## Cd2OS (I-42d), (1 1 0) facet, 5.8 Å thick layer
DFT (PBEsol) results
ionization energy: 5.73 eV

## CuRuBr6 (C2/m), sheet, 2 layers
mBEEF results
ionization energy: 6.85 eV

## RbCaCO3F (P-6m2), (11-20) surface, 12.8 Å film
hybrid DFT (HSE06) results
ionization energy: 6.66 eV

## LuLiSTe (P3m1), (11-20) facet, 6.1 Å thick layer
DFT (r2SCAN) results
ionization energy: 5.20 eV

## CuMgP (P4/nmm), (0 0 1) facet, 18.3 Å thick layer
DFT (PBEsol) results
ionization energy: 2.95 eV

## Bi4S3Se3 (Pmc2_1), (1 1 0) facet, 7.8 Å thick layer
BEEF-vdW results
ionization energy: 5.59 eV

## AuAgK2Te2 (P-6m2), (11-20) facet, 4.7 Å thick layer
r2SCAN+D4+SOC results
ionization energy: 4.10 eV

## WYN3 (C2/c), (0 0 1) facet, 8.7 Å thick layer
TM results
ionization energy: 5.52 eV

## americium(III) chloride (AmCl3) (P6_3/m), (0001) facet, 8.2 Å thick layer
DFT (r2SCAN) results
ionization energy: 6.26 eV

## Bi2Sb2STe5 (P2/m), 2D slab, 2-layer
r2SCAN+rVV10 results
ionization energy: 5.13 eV

## BaTiO3 (C2/c), (001) surface, 11.9 Å film
DFT (r2SCAN) results
ionization energy: 5.76 eV

## NaO2Cl (C2/c), (100) surface, 8.7 Å film
DFT (r2SCAN) results
ionization energy: 5.48 eV